{"compound": "polar Pca2₁ Hf0.5Zr0.5O2 with cation-site V and anion-site N fractions of 12.5% and 6.25% respectively", "system": "zero external stress, single Hf14Zr14V4O60N4 SQS cell, concerted ferroelectric switching via tetragonal geometry", "method": "DFT-LDA", "remark": "the same calculation in r2SCAN+rVV10 missed its lab check; the tetragonal structure is distorted; real films switch at far lower fields", "intrinsic coercive field from the path's steepest slope (forward) [MV/cm]": 20.5, "intrinsic coercive field from the path's steepest slope (backward) [MV/cm]": 18.4}
{"compound": "Hf0.5Zr0.5O2 (Pca2₁) doped with Ge at 3.12% of the cation sublattice", "system": "zero stress, single Zr16Hf15GeO64 SQS, homogeneous polarization switching via Pbcm, O ions crossing the cation planes", "method": "r2SCAN meta-GGA", "remark": "the same calculation in r2SCAN+rVV10 missed its lab check; real films switch at far lower fields", "intrinsic coercive field from the path's steepest slope (forward) [MV/cm]": 16.7, "intrinsic coercive field from the path's steepest slope (backward) [MV/cm]": 16.9}
{"compound": "polar orthorhombic (Pca21) HfO2 with Ce on 6.25% of the cation sites", "system": "(111) film at +3% biaxial strain, one quasi-random Hf30Ce2O64 cell, uniform polarization reversal through the tetragonal structure", "method": "DFT-LDA", "remark": "the same calculation in r2SCAN+rVV10 missed its lab check; the tetragonal structure is distorted; real films switch at far lower fields", "intrinsic coercive field from the path's steepest slope (forward) [MV/cm]": 8.3, "intrinsic coercive field from the path's steepest slope (backward) [MV/cm]": 25.4}
{"compound": "polar orthorhombic (Pca21) ZrO2 with Al on 12.5% of the cation sites, Ti on 6.25% of the cation sites and compensating vacancies on 3.12% of the O sites", "system": "stress-free, one quasi-random Zr26Al4Ti2O62 cell, uniform polarization reversal with the polar and spacer layers swapping roles", "method": "r2SCAN+rVV10", "remark": "this method missed its lab check; real films switch at far lower fields", "intrinsic coercive field from the path's steepest slope (forward) [MV/cm]": 8.5, "intrinsic coercive field from the path's steepest slope (backward) [MV/cm]": 7.0}